Relaxed structures from a DFT study of these cases, among others:
- the reaction Sn(C2H5)3* + F* + C2H6(g) → Sn(C2H5)4* + HF(g) at a top Sn atom (originally bonded to 6 F) on SnF4(001)
- the reaction Sn(C2H5)4* → Sn vacancy + Sn(C2H5)4(g) at a top Sn atom (originally bonded to 6 F) on SnF4(001)
- the reaction Sn* + 4 F* → Sn vacancy + SnF4(g) at a top Sn atom (originally bonded to 6 F) on SnF4(001)
- the reaction Sn* + 4 F* + 4 C2H6(g) → Sn vacancy + Sn(C2H5)4(g) + 4 HF(g) at a top Sn atom (originally bonded to 6 F) on SnF4(001)
- the etch reaction SnF4(s) + 4 C2H6(g) → Sn(C2H5)4(g) + 4 HF(g) of bulk SnF4 (I4/mmm)
- the reaction Sn(C2H5)3* + F* + Zn(C2H5)2(g) → Sn(C2H5)4* + ZnF(C2H5)(g) at a top Sn atom (originally bonded to 6 F) on SnF4(001)
- the reaction Sn* + 4 F* + 4 Zn(C2H5)2(g) → Sn vacancy + Sn(C2H5)4(g) + 4 ZnF(C2H5)(g) at a top Sn atom (originally bonded to 6 F) on SnF4(001)
- a top Sn atom (originally bonded to 6 F) carrying 3 C2H5 (the surface has 3 F fewer) on SnF4(001)

They can include metastable forms and reference structures, such as a clean host or a free molecule. Learned potentials proposed many of the starting structures, and made any amorphous part.

A slab (C8F116H20Sn30), relaxed in r2SCAN+rVV10 with the first 40 atoms held:
174
Lattice="12.8433 0 0 0.0001 12.8432 0 0 0 30" pbc="T T F"
F 6.421 -0.001 6
F 2.568 1.284 6
F 11.558 2.568 6
F 7.705 3.852 6
F 3.853 5.136 6
F 0 6.421 6
F 8.99 7.705 6
F 5.137 8.99 6
F 1.284 10.274 6
F 10.274 11.558 6
Sn 6.421 -0.001 7.871
F 4.495 0.642 7.851
F 10.916 0.641 7.852
Sn 2.568 1.284 7.872
F 0.641 1.926 7.852
F 7.064 1.926 7.851
Sn 11.558 2.568 7.872
F 3.21 3.21 7.852
F 9.632 3.211 7.852
Sn 7.705 3.852 7.872
F 5.779 4.495 7.852
F 12.201 4.494 7.852
Sn 3.852 5.137 7.872
F 1.926 5.779 7.852
F 8.348 5.779 7.852
Sn -0.001 6.421 7.871
F 4.495 7.063 7.851
F 10.916 7.063 7.852
Sn 8.99 7.705 7.872
F 0.642 8.347 7.852
F 7.063 8.348 7.852
Sn 5.137 8.989 7.872
F 3.21 9.632 7.852
F 9.633 9.632 7.852
Sn 1.284 10.274 7.872
F 5.779 10.916 7.852
F 12.201 10.916 7.852
Sn 10.274 11.558 7.872
F 1.927 12.2 7.852
F 8.348 12.2 7.852
F 3.852 11.575 9.708
F 6.425 0.003 9.759
F 2.586 1.303 9.765
F 11.527 2.57 9.76
F 7.722 3.838 9.765
F 1.278 3.876 9.773
F 3.864 5.115 9.758
F 6.444 6.33 9.816
F 12.831 6.428 9.762
F 2.55 7.678 9.756
F 8.991 7.7 9.761
F 5.155 8.977 9.764
F 1.26 10.272 9.758
F 7.781 10.314 9.85
F 10.269 11.58 9.764
F 12.821 12.84 9.796
F 5.231 2.578 9.881
F 10.268 5.134 9.86
F 11.489 9.019 9.865
F 8.885 1.243 9.993
F 0.572 1.963 11.603
F 3.253 3.299 11.63
F 4.465 6.948 11.582
Sn 2.565 7.699 11.647
F 7.142 8.309 11.623
F 3.152 9.648 11.552
F 5.794 10.971 11.579
Sn 3.839 11.54 11.599
F 1.933 12.189 11.606
Sn 12.839 0.007 11.687
F 4.56 0.604 11.667
F 10.909 0.631 11.75
Sn 1.285 3.852 11.664
F 12.228 4.522 11.738
F 1.916 5.776 11.707
Sn 6.415 6.396 11.704
F 10.896 7.082 11.737
F 0.641 8.354 11.674
Sn 7.681 10.253 11.74
F 12.206 10.927 11.729
Sn 5.119 2.547 11.77
F 9.649 3.204 11.778
Sn 10.279 5.138 11.75
F 8.344 5.766 11.785
Sn 11.553 9.003 11.754
Sn 8.986 1.277 11.878
F 5.841 4.432 11.883
F 9.618 9.714 11.864
F 7.003 1.855 12.002
F 8.266 12.18 11.982
F 5.02 8.911 13.114
F 2.506 1.283 13.197
F 2.626 7.748 13.535
F 1.473 10.389 13.543
F 4.048 11.552 13.501
F 0.1 0.071 13.569
F 1.453 3.773 13.56
F 10.375 5.166 13.633
F 6.398 6.593 13.59
F 11.654 8.994 13.637
F 4.782 2.381 13.692
F 11.767 2.627 13.742
F 3.99 5.256 13.681
F 0.121 6.5 13.667
F 9.039 7.865 13.687
F 7.248 10.144 13.65
F 9.098 1.321 13.753
F 7.799 3.85 13.78
F 10.402 11.601 13.788
Sn 5.415 9.22 14.936
Sn 2.866 1.574 15.024
F 8.489 5.849 15.428
F 3.441 9.708 15.378
Sn 1.527 10.496 15.433
F 2.166 12.469 15.358
F 12.434 11.034 15.495
F 1.003 2.022 15.633
Sn 11.806 2.672 15.631
F 3.235 3.482 15.625
F 12.469 4.612 15.593
F 5.923 4.677 15.617
Sn 4.057 5.41 15.566
F 2.111 6.007 15.57
Sn 0.163 6.606 15.554
F 11.04 7.122 15.597
F 4.67 7.398 15.556
Sn 9.102 7.76 15.583
F 7.106 8.317 15.614
F 0.827 8.543 15.562
F 11.231 0.737 15.719
F 9.888 3.329 15.725
Sn 7.877 3.876 15.689
F 9.778 9.66 15.656
Sn 10.421 11.653 15.698
F 8.629 12.252 15.919
F 7.178 2.127 15.973
F 5.83 10.652 16.086
F 4.216 1.062 16.222
H 6.131 12.768 17.142
F 1.697 10.569 17.302
F 4.028 5.477 17.443
F 0.174 6.614 17.429
F 11.993 2.713 17.498
F 7.985 4.361 17.517
F 9.038 7.693 17.458
F 10.83 11.46 17.534
H 9.184 1.238 17.678
H 5.604 3.163 17.902
H 4.311 11.194 18.146
C 6.128 12.356 18.155
H 6.874 11.567 18.262
H 4.078 0.018 18.625
C 9.085 1.6 18.706
H 9.25 2.678 18.69
C 4.768 12.019 18.703
C 5.573 2.845 18.944
H 4.591 2.395 19.114
Sn 7.018 1.259 19.215
H 11.094 1.114 19.355
C 10.063 0.896 19.643
H 9.945 12.656 19.612
H 6.789 4.478 19.716
H 4.813 11.705 19.748
H 5.057 4.788 19.754
C 5.817 4.015 19.894
H 9.935 1.222 20.677
H 5.778 3.702 20.94
H 6.819 11.211 20.896
C 6.862 0.512 21.275
H 8.421 11.838 21.271
H 5.805 0.619 21.533
C 7.36 11.939 21.504
H 7.429 1.239 21.864
H 7.229 11.641 22.55

A slab (C8F116H20Sn30), relaxed in r2SCAN+rVV10 with the first 40 atoms held:
174
Lattice="12.8433 0 0 0.0001 12.8432 0 0 0 30" pbc="T T F"
F 6.421 -0.001 6
F 2.568 1.284 6
F 11.558 2.568 6
F 7.705 3.852 6
F 3.853 5.136 6
F 0 6.421 6
F 8.99 7.705 6
F 5.137 8.99 6
F 1.284 10.274 6
F 10.274 11.558 6
Sn 6.421 -0.001 7.871
F 4.495 0.642 7.851
F 10.916 0.641 7.852
Sn 2.568 1.284 7.872
F 0.641 1.926 7.852
F 7.064 1.926 7.851
Sn 11.558 2.568 7.872
F 3.21 3.21 7.852
F 9.632 3.211 7.852
Sn 7.705 3.852 7.872
F 5.779 4.495 7.852
F 12.201 4.494 7.852
Sn 3.852 5.137 7.872
F 1.926 5.779 7.852
F 8.348 5.779 7.852
Sn -0.001 6.421 7.871
F 4.495 7.063 7.851
F 10.916 7.063 7.852
Sn 8.99 7.705 7.872
F 0.642 8.347 7.852
F 7.063 8.348 7.852
Sn 5.137 8.989 7.872
F 3.21 9.632 7.852
F 9.633 9.632 7.852
Sn 1.284 10.274 7.872
F 5.779 10.916 7.852
F 12.201 10.916 7.852
Sn 10.274 11.558 7.872
F 1.927 12.2 7.852
F 8.348 12.2 7.852
F 1.243 3.9 9.73
F 3.839 11.616 9.723
F 0.001 0.01 9.814
F 6.435 0.012 9.761
F 2.581 1.302 9.768
F 5.226 2.527 9.839
F 11.542 2.577 9.763
F 7.714 3.847 9.766
F 3.849 5.099 9.759
F 6.446 6.361 9.806
F 12.833 6.425 9.765
F 2.52 7.654 9.779
F 9.005 7.698 9.762
F 5.141 8.961 9.764
F 1.258 10.266 9.759
F 7.809 10.308 9.774
F 10.273 11.594 9.765
F 10.315 5.128 9.876
F 11.493 9.026 9.864
F 8.888 1.285 9.982
F 5.793 10.931 11.442
F 3.223 3.247 11.55
Sn 1.29 3.853 11.625
F 4.441 6.914 11.555
F 7.18 8.33 11.613
F 3.147 9.655 11.57
Sn 3.859 11.536 11.622
F 1.941 12.146 11.632
Sn 0.007 0.006 11.708
F 10.92 0.662 11.738
F 0.584 1.976 11.653
Sn 5.127 2.561 11.736
Sn 6.413 6.426 11.698
Sn 2.563 7.703 11.672
F 0.632 8.354 11.699
Sn 7.69 10.282 11.666
F 12.199 10.939 11.742
F 4.633 0.571 11.823
F 9.656 3.23 11.802
F 5.8 4.463 11.85
F 12.261 4.546 11.835
Sn 10.281 5.159 11.767
F 1.906 5.759 11.816
F 8.347 5.775 11.759
F 10.891 7.102 11.752
Sn 11.552 9.018 11.755
F 9.622 9.767 11.845
Sn 8.999 1.297 11.87
F 8.255 12.212 11.932
F 7.012 1.894 12.042
F 5.071 8.782 13.049
F 2.543 1.069 13.241
F 4.328 11.265 13.539
F 0.034 0.117 13.592
F 1.684 3.57 13.588
F 6.433 6.546 13.587
F 2.609 7.821 13.561
F 11.608 9.039 13.643
F 7.143 10.308 13.571
F 1.454 10.455 13.595
F 4.586 2.611 13.691
F 10.327 5.218 13.656
F 3.929 5.423 13.733
F 0.069 6.558 13.723
F 8.992 7.981 13.653
F 9.098 1.371 13.752
F 11.78 2.765 13.777
F 7.707 3.92 13.802
F 10.324 11.7 13.779
Sn 2.751 2.1 14.822
Sn 5.304 9.556 14.756
F 8.411 5.995 15.435
F 3.382 9.841 15.444
F 2.055 12.531 15.443
F 4.671 7.67 15.493
Sn 8.966 7.936 15.549
F 7.012 8.582 15.465
Sn 1.454 10.668 15.489
F 12.321 11.122 15.533
F 12.426 4.744 15.647
Sn 4.019 5.75 15.598
Sn 0.056 6.78 15.601
F 10.911 7.259 15.627
F 0.716 8.689 15.577
F 11.16 0.877 15.729
F 0.919 2.205 15.683
Sn 11.729 2.817 15.666
F 9.793 3.449 15.733
Sn 7.787 4.052 15.699
F 5.851 4.87 15.691
F 2.039 6.256 15.661
F 9.695 9.809 15.658
Sn 10.355 11.792 15.686
F 3.168 3.854 15.768
F 8.56 12.404 15.925
F 5.779 10.873 16.012
F 3.925 1.38 16.119
F 7.07 2.315 16.068
H 6.03 0.458 16.968
F 8.828 7.869 17.423
F 1.59 10.561 17.37
F 11.833 2.842 17.545
F 7.938 4.487 17.548
F 4.056 5.879 17.478
F 0.019 6.759 17.479
F 10.694 11.64 17.546
H 8.998 1.245 17.622
H 4.173 11.639 17.784
H 5.43 3.499 17.855
C 5.964 12.717 17.884
H 6.798 12.04 18.062
H 3.953 0.401 18.418
C 4.634 12.394 18.439
H 9.234 2.754 18.508
C 8.981 1.698 18.616
C 5.408 3.188 18.896
H 4.447 2.707 19.087
Sn 6.913 1.681 19.206
H 10.935 1.12 19.292
H 4.677 11.96 19.438
C 9.896 0.983 19.599
H 6.606 4.847 19.639
H 9.712 12.753 19.621
H 4.869 5.098 19.738
C 5.658 4.352 19.852
H 9.798 1.376 20.614
H 6.656 11.487 20.583
H 5.66 4.033 20.898
C 6.564 0.755 21.141
H 8.162 12.119 21.231
H 5.487 0.819 21.312
C 7.077 12.173 21.32
H 7.036 1.429 21.864
H 6.81 11.785 22.306

A slab (C8F116H20Sn30), relaxed in r2SCAN+rVV10 with the first 40 atoms held:
174
Lattice="12.8433 0 0 0.0001 12.8432 0 0 0 30" pbc="T T F"
F 6.421 -0.001 6
F 2.568 1.284 6
F 11.558 2.568 6
F 7.705 3.852 6
F 3.853 5.136 6
F 0 6.421 6
F 8.99 7.705 6
F 5.137 8.99 6
F 1.284 10.274 6
F 10.274 11.558 6
Sn 6.421 -0.001 7.871
F 4.495 0.642 7.851
F 10.916 0.641 7.852
Sn 2.568 1.284 7.872
F 0.641 1.926 7.852
F 7.064 1.926 7.851
Sn 11.558 2.568 7.872
F 3.21 3.21 7.852
F 9.632 3.211 7.852
Sn 7.705 3.852 7.872
F 5.779 4.495 7.852
F 12.201 4.494 7.852
Sn 3.852 5.137 7.872
F 1.926 5.779 7.852
F 8.348 5.779 7.852
Sn -0.001 6.421 7.871
F 4.495 7.063 7.851
F 10.916 7.063 7.852
Sn 8.99 7.705 7.872
F 0.642 8.347 7.852
F 7.063 8.348 7.852
Sn 5.137 8.989 7.872
F 3.21 9.632 7.852
F 9.633 9.632 7.852
Sn 1.284 10.274 7.872
F 5.779 10.916 7.852
F 12.201 10.916 7.852
Sn 10.274 11.558 7.872
F 1.927 12.2 7.852
F 8.348 12.2 7.852
F 6.412 6.414 9.709
F 8.993 1.237 9.825
F 2.559 1.289 9.765
F 11.572 2.556 9.761
F 7.69 3.831 9.763
F 3.835 5.112 9.759
F 10.301 5.141 9.766
F 0.002 6.425 9.762
F 2.542 7.71 9.768
F 9.005 7.72 9.759
F 5.13 9.009 9.765
F 11.556 9.013 9.837
F 1.284 10.286 9.761
F 7.747 10.311 9.795
F 10.286 11.562 9.765
F 6.423 12.84 9.759
F 5.073 2.474 9.888
F 1.308 3.84 9.864
F 3.835 11.654 9.884
F 0.052 12.835 9.896
F 9.664 3.205 11.62
F 5.732 4.5 11.617
F 8.353 5.812 11.579
Sn 6.417 6.416 11.601
F 4.466 6.984 11.574
F 7.107 8.325 11.583
F 3.14 9.663 11.636
F 5.813 10.995 11.639
Sn 9.001 1.284 11.715
F 7.033 1.83 11.695
F 12.199 4.516 11.715
Sn 10.273 5.144 11.658
F 1.91 5.797 11.722
F 10.906 7.072 11.694
Sn 2.568 7.705 11.658
F 0.645 8.349 11.723
Sn 11.563 8.996 11.728
Sn 7.714 10.266 11.685
F 12.242 10.911 11.748
Sn 0.015 0.002 11.785
F 10.917 0.636 11.751
F 0.639 1.938 11.772
Sn 5.141 2.563 11.776
F 3.224 3.207 11.826
Sn 1.284 3.858 11.754
F 9.626 9.639 11.755
Sn 3.871 11.542 11.774
F 8.321 12.204 11.813
F 1.989 12.248 11.888
F 4.538 0.609 11.997
F 5.132 8.824 13.174
F 7.714 3.924 13.266
F 6.425 6.376 13.499
F 8.888 1.435 13.603
F 11.469 2.635 13.644
F 1.26 3.947 13.639
F 10.184 5.156 13.55
F 8.874 7.655 13.623
F 2.634 7.788 13.555
F 11.534 8.965 13.616
F 7.482 10.202 13.573
F 10.287 11.545 13.642
F 12.827 0.032 13.668
F 5.361 2.701 13.67
F 3.842 5.272 13.676
F 12.783 6.484 13.673
F 1.313 10.346 13.705
F 4.114 11.196 13.678
F 2.558 1.407 13.784
Sn 5.01 9.24 15.004
Sn 7.585 3.856 15.137
F 6.836 8.33 15.434
Sn 11.484 2.62 15.537
F 9.514 3.355 15.519
F 5.792 4.73 15.549
Sn 8.805 7.736 15.508
F 9.522 9.606 15.545
Sn 10.072 11.626 15.54
F 8.272 12.227 15.47
F 10.857 0.704 15.581
F 0.573 2.039 15.552
F 12.126 4.569 15.566
Sn 3.809 5.348 15.563
F 8.232 5.693 15.61
F 1.872 5.963 15.613
Sn 12.724 6.515 15.56
F 10.748 7.071 15.602
F 4.448 7.359 15.552
F 0.537 8.44 15.583
F 3.122 9.619 15.622
Sn 1.163 10.398 15.594
F 12.088 10.972 15.562
F 1.871 12.292 15.647
Sn 2.573 1.418 15.693
F 3.15 3.441 15.695
F 4.386 0.852 15.854
F 5.612 10.592 16.15
F 7.078 2.512 16.337
H 7.099 0.08 17.336
F 11.372 2.692 17.409
F 3.944 5.488 17.429
F 12.723 6.504 17.435
F 8.666 7.67 17.378
F 10.272 11.51 17.415
F 2.207 1.53 17.547
F 1.211 10.313 17.469
H 4.003 11.876 17.498
H 4.662 2.664 17.92
C 7.234 0.021 18.415
H 9.284 0.71 18.474
C 3.895 11.818 18.582
H 8.101 2.003 18.653
H 3.455 9.698 18.671
H 7.45 11.822 18.667
C 8.314 0.965 18.915
H 5.173 10.076 18.851
H 2.899 12.171 18.858
C 4.907 2.582 18.982
H 5.853 3.103 19.145
C 4.163 10.415 19.1
Sn 5.304 0.467 19.322
H 2.859 2.595 19.709
H 3.623 4.178 19.691
C 3.802 3.116 19.88
H 8.442 0.918 20
H 4.05 10.354 20.184
H 4.058 3.014 20.937
C 5.385 0.215 21.492
H 6 10.964 21.471
H 7.343 12.097 21.519
H 4.369 0.038 21.853
H 5.717 1.169 21.908
C 6.326 11.923 21.878
H 6.383 11.808 22.965

A slab (C8F116H20Sn30), relaxed in r2SCAN+rVV10 with the first 40 atoms held:
174
Lattice="12.8433 0 0 0.0001 12.8432 0 0 0 30" pbc="T T F"
F 6.421 -0.001 6
F 2.568 1.284 6
F 11.558 2.568 6
F 7.705 3.852 6
F 3.853 5.136 6
F 0 6.421 6
F 8.99 7.705 6
F 5.137 8.99 6
F 1.284 10.274 6
F 10.274 11.558 6
Sn 6.421 -0.001 7.871
F 4.495 0.642 7.851
F 10.916 0.641 7.852
Sn 2.568 1.284 7.872
F 0.641 1.926 7.852
F 7.064 1.926 7.851
Sn 11.558 2.568 7.872
F 3.21 3.21 7.852
F 9.632 3.211 7.852
Sn 7.705 3.852 7.872
F 5.779 4.495 7.852
F 12.201 4.494 7.852
Sn 3.852 5.137 7.872
F 1.926 5.779 7.852
F 8.348 5.779 7.852
Sn -0.001 6.421 7.871
F 4.495 7.063 7.851
F 10.916 7.063 7.852
Sn 8.99 7.705 7.872
F 0.642 8.347 7.852
F 7.063 8.348 7.852
Sn 5.137 8.989 7.872
F 3.21 9.632 7.852
F 9.633 9.632 7.852
Sn 1.284 10.274 7.872
F 5.779 10.916 7.852
F 12.201 10.916 7.852
Sn 10.274 11.558 7.872
F 1.927 12.2 7.852
F 8.348 12.2 7.852
F 10.306 5.142 9.746
F 6.398 6.421 9.693
F 8.986 1.249 9.776
F 2.549 1.29 9.767
F 11.591 2.55 9.76
F 7.684 3.83 9.765
F 3.831 5.108 9.759
F 0.01 6.424 9.763
F 2.539 7.704 9.778
F 9.009 7.733 9.757
F 5.117 9.011 9.767
F 11.588 9.012 9.823
F 1.295 10.287 9.763
F 7.714 10.298 9.774
F 10.282 11.559 9.764
F 6.42 12.839 9.761
F 5.037 2.445 9.908
F 1.352 3.844 9.908
F 3.85 11.699 9.911
F 0.068 12.827 9.901
F 8.367 5.862 11.526
F 9.709 3.187 11.562
F 5.716 4.501 11.587
Sn 10.268 5.141 11.639
Sn 6.42 6.419 11.587
F 4.452 6.936 11.593
F 7.092 8.322 11.575
F 3.144 9.672 11.643
F 10.909 0.617 11.721
Sn 9.006 1.283 11.667
F 7.027 1.813 11.693
F 12.199 4.522 11.704
F 10.91 7.072 11.67
Sn 2.575 7.713 11.671
Sn 11.564 8.99 11.714
F 9.628 9.626 11.704
Sn 7.722 10.264 11.666
F 5.818 11.005 11.699
F 8.316 12.206 11.742
Sn 0.009 0.002 11.791
F 0.634 1.939 11.797
Sn 5.154 2.572 11.8
Sn 1.279 3.864 11.797
F 1.892 5.817 11.788
F 0.651 8.355 11.763
F 12.227 10.91 11.756
Sn 3.875 11.556 11.806
F 3.234 3.208 11.956
F 1.981 12.258 11.956
F 4.544 0.635 12.186
F 7.856 3.956 13.107
F 5.176 8.728 13.169
F 10.209 5.189 13.531
F 6.412 6.205 13.493
F 8.868 1.376 13.559
F 11.386 2.626 13.608
F 8.777 7.657 13.579
F 2.676 7.885 13.58
F 11.481 8.976 13.605
F 7.541 10.217 13.558
F 10.153 11.528 13.61
F 12.748 0.029 13.679
F 5.607 2.892 13.747
F 1.183 3.95 13.687
F 12.706 6.503 13.689
F 3.714 5.278 13.75
F 1.217 10.372 13.751
F 4.109 11.029 13.759
F 2.426 1.43 13.869
Sn 7.273 3.898 14.903
Sn 4.777 9.256 14.942
F 9.266 3.344 15.38
F 6.667 8.33 15.369
Sn 11.197 2.646 15.489
F 8.062 5.674 15.515
Sn 8.599 7.713 15.459
Sn 9.905 11.598 15.496
F 8.103 12.226 15.511
F 10.681 0.686 15.554
F 0.329 2.066 15.634
F 11.942 4.565 15.585
Sn 3.618 5.398 15.635
Sn 12.525 6.518 15.567
F 10.569 7.082 15.594
F 4.271 7.386 15.63
F 0.36 8.448 15.631
F 9.37 9.586 15.558
Sn 0.984 10.402 15.63
F 11.911 10.975 15.574
F 5.595 4.828 15.651
F 1.688 6 15.656
F 2.922 9.638 15.723
F 1.672 12.32 15.738
Sn 2.304 1.471 15.768
F 2.966 3.467 15.783
F 4.127 0.905 16.017
F 6.898 2.622 16.246
F 5.422 10.474 16.236
H 6.42 0.388 16.976
F 8.47 7.645 17.336
F 11.035 2.687 17.366
F 12.518 6.499 17.446
F 10.055 11.54 17.391
H 3.733 11.758 17.406
F 3.696 5.501 17.516
F 0.971 10.348 17.514
F 1.988 1.567 17.644
C 6.893 0.06 17.899
H 8.902 0.64 17.948
H 4.424 2.794 17.85
H 6.895 11.827 18.066
H 7.804 1.945 18.377
C 7.972 0.876 18.49
C 3.586 11.777 18.484
H 3.131 9.69 18.723
H 2.571 12.137 18.672
C 4.71 2.621 18.885
H 4.848 10.052 18.908
H 5.71 3.032 19.033
C 3.842 10.419 19.12
Sn 4.878 0.499 19.191
H 8.18 0.624 19.531
H 2.701 2.814 19.706
H 3.654 4.29 19.747
C 3.705 3.207 19.873
H 3.709 10.439 20.203
H 7.387 11.646 20.623
H 3.986 3.009 20.911
H 5.936 10.783 21.106
C 5.718 0.11 21.156
C 6.534 11.672 21.303
H 6.307 0.992 21.417
H 4.856 0.098 21.833
H 6.933 11.58 22.317

A slab (C8F116H20Sn30), relaxed in r2SCAN+rVV10 with the first 40 atoms held:
174
Lattice="12.8433 0 0 0.0001 12.8432 0 0 0 30" pbc="T T F"
F 6.421 -0.001 6
F 2.568 1.284 6
F 11.558 2.568 6
F 7.705 3.852 6
F 3.853 5.136 6
F 0 6.421 6
F 8.99 7.705 6
F 5.137 8.99 6
F 1.284 10.274 6
F 10.274 11.558 6
Sn 6.421 -0.001 7.871
F 4.495 0.642 7.851
F 10.916 0.641 7.852
Sn 2.568 1.284 7.872
F 0.641 1.926 7.852
F 7.064 1.926 7.851
Sn 11.558 2.568 7.872
F 3.21 3.21 7.852
F 9.632 3.211 7.852
Sn 7.705 3.852 7.872
F 5.779 4.495 7.852
F 12.201 4.494 7.852
Sn 3.852 5.137 7.872
F 1.926 5.779 7.852
F 8.348 5.779 7.852
Sn -0.001 6.421 7.871
F 4.495 7.063 7.851
F 10.916 7.063 7.852
Sn 8.99 7.705 7.872
F 0.642 8.347 7.852
F 7.063 8.348 7.852
Sn 5.137 8.989 7.872
F 3.21 9.632 7.852
F 9.633 9.632 7.852
Sn 1.284 10.274 7.872
F 5.779 10.916 7.852
F 12.201 10.916 7.852
Sn 10.274 11.558 7.872
F 1.927 12.2 7.852
F 8.348 12.2 7.852
F 6.429 0.004 9.759
F 2.58 1.292 9.764
F 5.195 2.576 9.848
F 11.541 2.57 9.76
F 7.713 3.842 9.764
F 1.273 3.881 9.78
F 3.856 5.131 9.76
F 10.268 5.138 9.846
F 6.434 6.365 9.813
F 12.836 6.426 9.763
F 2.549 7.689 9.779
F 8.992 7.705 9.761
F 5.143 8.988 9.763
F 11.536 9.002 9.839
F 1.274 10.267 9.76
F 7.743 10.307 9.836
F 3.86 11.565 9.751
F 10.271 11.566 9.764
F 12.828 12.83 9.788
F 8.941 1.266 9.907
F 0.596 1.945 11.616
F 3.233 3.278 11.632
F 4.473 7.002 11.624
F 7.096 8.328 11.63
F 3.174 9.645 11.62
Sn 3.849 11.552 11.642
F 1.926 12.174 11.629
Sn 12.84 -0.001 11.678
F 4.564 0.612 11.68
F 10.922 0.635 11.723
Sn 5.131 2.565 11.738
F 9.643 3.211 11.743
Sn 1.282 3.851 11.671
F 12.214 4.505 11.73
Sn 10.273 5.138 11.736
F 1.913 5.78 11.73
Sn 6.42 6.413 11.702
F 10.903 7.071 11.724
Sn 2.567 7.702 11.669
F 0.645 8.342 11.707
Sn 11.557 8.994 11.729
Sn 7.702 10.265 11.726
F 12.223 10.914 11.721
F 5.793 10.978 11.66
Sn 8.993 1.283 11.795
F 5.8 4.475 11.801
F 8.339 5.769 11.758
F 9.629 9.653 11.775
F 7.033 1.88 11.877
F 8.294 12.205 11.855
F 2.549 1.273 13.257
F 5.069 8.985 13.272
F 3.921 11.58 13.549
F 0.108 0.054 13.567
F 4.917 2.482 13.635
F 1.382 3.761 13.568
F 10.33 5.142 13.623
F 6.339 6.549 13.592
F 2.637 7.745 13.564
F 11.608 8.957 13.615
F 7.501 10.188 13.615
F 1.394 10.323 13.611
F 9.079 1.327 13.673
F 11.706 2.573 13.717
F 7.705 3.886 13.729
F 3.889 5.219 13.707
F 0.04 6.428 13.672
F 8.944 7.73 13.655
F 10.362 11.541 13.666
Sn 2.671 1.386 15.127
Sn 5.175 9.089 15.146
F 8.363 5.769 15.503
Sn 8.962 7.684 15.548
F 3.26 9.622 15.541
Sn 1.298 10.369 15.498
F 12.235 10.946 15.485
F 1.951 12.347 15.499
F 11.075 0.642 15.631
Sn 11.628 2.573 15.604
F 3.128 3.304 15.623
Sn 7.718 3.772 15.636
F 12.324 4.503 15.606
F 5.797 4.635 15.643
Sn 3.897 5.239 15.594
F 1.972 5.887 15.572
Sn 0.013 6.48 15.56
F 10.911 7.055 15.599
F 6.954 8.273 15.606
F 0.683 8.415 15.565
F 9.646 9.582 15.556
Sn 10.209 11.584 15.571
F 8.417 12.195 15.617
F 0.843 1.932 15.683
F 9.736 3.25 15.66
F 4.509 7.271 15.696
F 7.01 2.017 15.766
F 5.724 10.661 16.002
F 4.166 0.859 16.12
F 0.04 6.499 17.434
F 8.893 7.706 17.423
F 1.394 10.398 17.37
F 10.521 11.438 17.431
F 11.772 2.575 17.474
F 7.826 4.114 17.494
F 3.831 5.277 17.468
H 3.994 11.734 17.529
H 7.292 12.268 17.623
H 5.457 2.323 17.778
H 8.083 1.737 18.271
H 9.412 0.579 18.388
H 3.856 9.376 18.389
H 5.546 9.925 18.453
C 4.079 11.535 18.598
H 3.933 2.318 18.662
C 7.469 12.536 18.667
C 8.433 0.851 18.802
C 5.018 2.22 18.774
C 4.541 10.101 18.847
H 3.089 11.698 19.032
H 7.791 11.65 19.219
Sn 5.445 0.181 19.386
H 5.334 4.28 19.386
C 5.565 3.271 19.736
H 8.605 1.131 19.844
H 6.651 3.206 19.824
H 4.573 9.861 19.912
H 5.141 3.164 20.737
C 5.525 12.839 21.561
H 5.328 11.787 21.78
H 7.683 12.727 21.806
H 4.676 0.57 21.944
H 7.032 1.51 21.986
C 6.834 0.455 22.186
H 6.822 0.328 23.273
